DFT results

- Pt3Zn3Ge2 (Pm), Zn-site Mg (next to 5 Pt and 1 Zn), 1 in 12: GGA-PBEsol mean density of states in a window of roughly ±0.4 eV centred on E_F 0.320 states/eV per atom
- CoNiSi4 (R-3m), Co-site Ga, 1 in 4: GGA-PBEsol mean density of states in a window of roughly ±0.4 eV centred on E_F 0.275 states/eV per atom
- W2C (P-31m), neutral C self-interstitial, 27-atom cell: GGA-PBE mean density of states in a window of roughly ±0.4 eV centred on E_F 0.565 states/eV per atom
- TiNbCo4 (F-43m), neutral Nb-on-Ti antisite, 24-atom cell: GGA-PBE mean density of states in a window of roughly ±0.4 eV centred on E_F 1.524 states/eV per atom, near-E_F spin polarization -9.91 %, maximum spin magnetic moment on a single atom 0.389 μ_B